We ran GGA-PBEsol on a film, in (100) orientation, of Al2Hf3 (about 11 Å thick) and found that its electron work function is 3.82 eV. When a free-standing 2D crystal of orthorhombic PtS2 [Pbca, No. 61] (1 layer) is calculated with TPSS, the ionisation energy is 5.67 eV. We ran HSE on Cs4CdFeF8 [Cmmm] and found that its V/N is 20.8 Å3/atom. We ran GGA-PBEsol on Ag2MnSiS4 [I-42m] and found that its net magnetic moment μ is 0.62 μ_B/atom. When the monoclinic SnIn2(100) surface [C2/m, No. 12] (10.0 Å film) is calculated with LDA (remark: doubtful: it includes the strain energy of another functional's geometry), the specific surface energy is 0.47 J/m². We ran r2SCAN+SOC on a neutral tantalum monovacancy (V_Ta) in trigonal TaTi2B6 [P-31m, No. 162] (54-atom cell, from the pure elements) (remark: doubtful: it includes the strain energy of another functional's geometry) and found that its formation enthalpy is 2.90 eV. When a neutral S vacancy (next to 2 Sn and 1 Ti) in WTiSn2S8 [C2/m] (24-atom cell, from the pure elements) is calculated with r²SCAN, the formation enthalpy is 0.69 eV. We ran SevenNet-0 (machine-learned potential) on a neutral La vacancy (10-fold site) in La8Ge5Bi [I-4] (28-atom cell, from the pure elements) and found that its formation enthalpy is 1.69 eV. When cubic MgO2 is calculated with SevenNet-l3i5 (machine-learned potential), the formation energy per atom is -1.69 eV atom⁻¹. In experiments on MgO2 (Pa-3), the formation enthalpy is -148.9 kcal/mol, or -2.152 eV/atom (298 K). When the trigonal BiIr2O6(11-20) surface [P-31m, No. 162] (7.9 Å film) is calculated with HISS (remark: not the ground state), the N(E) within ~0.2 eV of E_F is 0.151 states/eV per atom, the electron spin polarization in an energy window around E_F is -100 % and the maximum spin magnetic moment on a single atom is 0.780 Bohr magnetons. When the monoclinic Zn2AgPd8(100) surface [C2/m, No. 12] (13.1 Å film) is calculated with GGA-PBEsol, the electron work function is 4.78 eV. When monoclinic Pd5Ag3Pt2Nb2 [Cm, No. 8] is calculated with SCAN+rVV10, the N(E) within ~0.4 eV of E_F is 0.445 states/eV per atom. We ran HISS+SOC on a free-standing 2D crystal of Ga2In2S3Te3 (remark: doubtful) and found that its ionisation energy is 5.64 eV. When a free-standing 2D crystal of monoclinic Mo3TaSe8 [Pm, No. 6] (2 layers) is calculated with HSE, the electron work function is 5.55 eV. We ran r²SCAN on a palladium substitutional on nickel (Pd_Ni) in tetragonal Al4CuNiCo2 [P4mm, No. 99] (1 in 4) and found that its substitution energy E_sub is -0.23 eV. We ran r2SCAN+SOC on a phosphorus substitutional on selenium (P_Se) in rhombohedral Zn2Hg2SeTe3 [R3m, No. 160] (1 in 4) (remark: doubtful: it includes the strain energy of another functional's geometry) and found that its substitution energy E_sub is 1.32 eV. When hexagonal Ni4LaCaGe2 [P-6m2, No. 187] is calculated with GGA-PBEsol, the elastic modulus C33 is 117.8 GPa, the elastic modulus C44 is 21.40 GPa, the Voigt-Reuss-Hill Poisson ratio ν_VRH is 0.305, the longitudinal wave speed c_L in a polycrystal is 4.637 km s⁻¹, the transverse sound velocity v_t of the polycrystalline aggregate is 2.458 km s⁻¹ and the Debye characteristic temperature from elastic data is 316.0 K. When the rhombohedral AuPd2Ca4(0001) surface [R-3m, No. 166] (8.1 Å film) is calculated with r²SCAN, the electron work function is 2.58 eV. When the orthorhombic In3Ca2(100) surface [Fdd2, No. 43] (10.8 Å film) is calculated with r2SCAN+rVV10+SOC (remark: doubtful: it includes the strain energy of another functional's geometry), the specific surface energy is 0.87 J/m². When an antimony substitutional on silicon (Sb_Si) (6-fold site) in monoclinic Sn2GeSi3N8 [C2/m, No. 12] (1 in 6) is calculated with r²SCAN (remark: doubtful), the substitution energy E_sub is 4.49 eV. When the monoclinic Tl2CaBr4(100) surface [C2/m, No. 12] (18.3 Å film) is calculated with GGA-PBEsol, the ionisation energy is 6.12 eV. When the hexagonal AgSrP(11-20) surface [P6_3/mmc, No. 194] (4.4 Å film) is calculated with HISS, the electron affinity χ is 2.58 eV. When tetragonal CoRh2Fe [I-4m2, No. 119] is calculated with MACE-MPA-0 (machine-learned potential), the lowest ω_opt(Γ) (< 0 if imaginary) is 139.4 cm-1. We ran HSE on monoclinic Ag2RhF8 [C2/m, No. 12] (remark: doubtful) and found that its computed bandgap energy is 0.54 eV.